First-principles data

amorphous ternary oxide containing indium and zinc in a mole ratio of 1 to 5, Zn atom (bonded to 4 O; 3.94 Å from the defect) at an O vacancy holding two H (charge 0; as two H on metals; the missing O was bonded to 4 Zn; nearest metals Zn at 1.7 Å, Zn at 2.0 Å, Zn at 2.1 Å, Zn at 2.6 Å and In at 3.1 Å) | HSE06 on r2SCAN geometries (remark: such values missed their lab check; a learned potential made the glass) | ⁶⁷Zn NQCC (C_Q) -17.1 MHz
amorphous In-Ga-Zn oxide (In:Ga:Zn = 2:1:3), Zn atom (bonded to 4 O; 3.77 Å from the defect) at interstitial H (charge -1; as H on metal; nearest metals Zn at 1.7 Å, Zn at 1.8 Å, Zn at 1.9 Å, Ga at 3.5 Å and In at 3.5 Å) | r2SCAN (remark: such values missed their lab check; a learned potential made the glass; usually not the lowest form at this charge; includes a lasting rearrangement of the glass) | ⁶⁷Zn NQCC (C_Q) -26.0 MHz | EFG tensor asymmetry 0.65
amorphous Ga-Zn oxide (Ga:Zn = 1:5), Zn atom (bonded to 4 O; 2.44 Å from the defect) at interstitial H (charge -1; as a hydroxyl; nearest metals Zn at 2.2 Å, Zn at 2.4 Å, Zn at 2.4 Å, Zn at 2.4 Å and Zn at 2.8 Å) | HSE06 on r2SCAN geometries (remark: such values missed their lab check; a learned potential made the glass; it may ionize in a larger cell; metals trap two of the electrons, and in HSE06 such forms are almost never as stable as charge +1; includes a lasting rearrangement of the glass) | ⁶⁷Zn NQCC (C_Q) -12.0 MHz
amorphous ternary oxide containing gallium and zinc in a mole ratio of 1 to 2, Zn atom (bonded to 4 O; 3.21 Å from the defect) at an O vacancy holding one H (charge -1; as H on metal; the missing O was bonded to 1 Ga and 2 Zn; nearest metals Zn at 1.4 Å, Ga at 1.6 Å, Zn at 2.3 Å, Zn at 3.2 Å and Zn at 3.3 Å) | r2SCAN (remark: such values missed their lab check; a learned potential made the glass; metals trap two of the electrons, and in HSE06 such forms are almost never as stable as charge +1) | ⁶⁷Zn NQCC (C_Q) 18.9 MHz | EFG tensor asymmetry 0.86
amorphous In-Zn oxide (In:Zn = 1:2), Zn atom (bonded to 3 O; to 4 O without the defect; 1.84 Å from the defect) at an O vacancy with one H 2.5 Å away (charge -1; as H on metal; the missing O was bonded to 1 In and 3 Zn; the metals nearest to the vacant site are In at 1.6 Å, Zn at 1.8 Å, Zn at 1.8 Å, Zn at 2.1 Å and In at 3.4 Å) | r2SCAN (remark: such values missed their lab check; a learned potential made the glass; it may ionize in a larger cell; metals trap two of the electrons, and in HSE06 such forms are almost never as stable as charge +1) | ⁶⁷Zn NQCC (C_Q) -13.7 MHz | EFG tensor asymmetry 0.47
amorphous ternary oxide containing gallium and zinc in a mole ratio of 1 to 1, Zn atom (bonded to 4 O; 2.72 Å from the defect) at interstitial H (charge -1; as a hydroxyl; nearest metals Zn at 2.6 Å, Ga at 2.6 Å, Zn at 2.7 Å, Zn at 2.8 Å and Ga at 2.9 Å) | LAK on r2SCAN geometries (remark: such values missed their lab check; a learned potential made the glass; metals trap two of the electrons; the sign means little, as η is near 1) | ⁶⁷Zn NQCC (C_Q) 21.7 MHz
non-crystalline In–Ga–Zn oxide with [In]:[Ga]:[Zn] = 5:1:6, Zn atom (bonded to 5 O; 3.08 Å from the defect) at interstitial H (charge +1; as a hydroxyl; nearest metals Zn at 2.4 Å, In at 2.5 Å, In at 2.6 Å, In at 2.7 Å and In at 3.0 Å) | LAK on r2SCAN geometries (remark: such values missed their lab check; a learned potential made the glass; the structure isn't a minimum in HSE06) | ⁶⁷Zn NQCC (C_Q) -15.7 MHz